DFT results

A Cl atom (bonded to 3 Rh of the surface) of the adsorbed product of the step SiCl4 → SiCl3* + Cl* on clean Rh(111) (coverage 1.01 per nm²) was studied in PBEsol ΔSCF on r2SCAN+rVV10 geometries (remark: its lab check passed, but had no case like this; the product may have lower forms), where its core-level Cl 2p3/2 binding energy (from the Fermi level, calibrated to one measured line) equals 198.69 eV.

Within r2SCAN-D4/SMD//B3LYP-D4, aqueous-phase scission of the silicon–germanium bond in SiH2(GeH3)-GeH3 (a molecular model for SiGe) by the F⁻ ion (2 further explicit waters, etchant at 1 mol/L, associative path) (remark: this method missed its lab check) is found to have a Gibbs energy of the product complex relative to the separated reactants (25 °C) of -19.5 kJ/mol.